DFT results

When the gas-phase reaction AlEt2Cl → AlHEtCl + C2H4 is calculated with transition-state theory on ωB97M-V//PBE0-D3(BJ) (remark: not checked against measurements), the log10 of the high-pressure rate constant in s⁻¹ (200 °C) is -3.0, the log10 of the high-pressure rate constant in s⁻¹ (300 °C) is -0.2 and the log10 of the high-pressure rate constant in s⁻¹ (400 °C) is 1.8. We ran transition-state theory on r2SCAN-D4//PBE0-D3(BJ) on the gas-phase reaction SiH(NMe2)3 → SiH2(NMe2)2 + MeN=CH2 (remark: not checked against measurements) and found that its log10 of the high-pressure rate constant in s⁻¹ (200 °C) is -19.8, its log10 of the high-pressure rate constant in s⁻¹ (300 °C) is -14.0 and its log10 of the high-pressure rate constant in s⁻¹ (400 °C) is -10.0.